Q: What does GGA-PBEsol give for rhombohedral Cr<sub>3</sub>Mo<sub>3</sub>Si<sub>2</sub> (R-3) (at 2.5 GPa)?
A: The electronic density of states near the Fermi level (within about 0.4 eV) is 0.605 states/eV per atom.

Q: What does r²SCAN give for Co3FeAl4 (P4/mmm)?
A: The total magnetic moment per atom is 0.05 μ_B/atom.

Q: What does GGA-PBEsol give for tetragonal Ca<sub>4</sub>CdZn (P4/nmm)?
A: The cell volume per atom is 30.1 Å3/atom.

Q: What does r²SCAN give for monoclinic AuPd<sub>5</sub> (C2/m)?
A: The theoretical band-gap energy is 0.00 eV.

Task: estimate the HSE result for cubic lanthanum metal (Im-3m) (at 2 GPa).
Answer: theoretical band-gap energy 0.00 eV
Experimentally, La (γ, Im-3m) at ambient pressure has a band gap of 0 eV (metallic, no gap).

Task: estimate the r²SCAN result for tetragonal Bi<sub>5</sub>Ir<sub>5</sub>Ta<sub>4</sub> (I-4).
Answer: enthalpy of formation -0.25 eV/atom

Task: estimate the r²SCAN result for orthorhombic NbRe (Cmmm).
Answer: theoretical band-gap energy 0.00 eV
As measured, NbRe (phase not stated) has a band gap of 0 eV (a metal, no gap).

Q: What does HISS give for La3NbO7 (Pnma) (+2.4% biaxial strain in the (100) plane, other dimensions held)?
A: The theoretical minimum vertical band gap is 5.242 eV and the hole conductivity effective mass (directional harmonic mean) is 2.718 mₑ.